Q: What does optB88-vdW give for tetragonal AuCsI₃ perovskite?
A: The computed band gap is 0.40 eV.
Experimentally, it has an optical gap of 1.31 eV (distorted perovskite, optical reflectivity).

Q: What does HSE give for MgO [Fm-3m]?
A: The computed band gap is 6.54 eV.
When it is measured, the band gap is 7.7 eV (approximate).